First-principles data

## ordered CdS0.5Se0.5 [P-1], Cl dopant on a S site (site 1 of 2), 1 of 9 replaced
DFT-HSE06 results
remark: doubtful: it includes the strain energy of another functional's geometry
energy of substitution: -0.6 eV

## HfV6P4 [P-6m2], neutral Hf-on-vanadium antisite (4-fold site), periodic cell with 33 atoms
r²SCAN+SOC results
electronic density of states near the Fermi level (within about 0.4 eV): 0.765 states/eV per atom

## CsRbTe3 [Cmc21], (110) surface, 20.5 Å film
AM05 results
electron affinity χ: 2.9 eV

## ordered SnS1.75Te0.25 [Pm]
HSE06+D3(BJ) results
electronic density of states near the Fermi level (within about 0.4 eV): 0.035 states/eV per atom